Simulation summary

At the r²SCAN level, an In atom (bonded to 6 O; 2.72 Å from the defect) at an O vacancy holding one H (charge +1; as H on metal; the missing O was bonded to 3 In and 1 Ga; nearest metals In at 2.2 Å, Ga at 2.3 Å, In at 2.3 Å, In at 2.7 Å and Ga at 3.6 Å) in InGaZnO4 with an amorphous structure (remark: such values missed their lab check, which had only other elements; a learned potential made the glass) shows a C_Q(¹¹⁵In) of 224 MHz and a quadrupolar asymmetry of 0.85.